First-principles data

Task: estimate the revTPSS result for silver indium disulfide (space group #25) (remark: doubtful: it includes the strain energy of another functional's geometry).
Answer: energy relative to the I-42d order 9.536 meV/atom

Q: What does GGA-PBEsol give for MgCdSe2 (space group Pmn21)?
A: The energy relative to the I-42d order is 0.134 meV/atom.

Task: estimate the PBE+D3(BJ)+U result for CuInSe2 (space group Pmn21) (remark: doubtful: it includes the strain energy of another functional's geometry).
Answer: energy relative to the I-42d order 52.38 meV/atom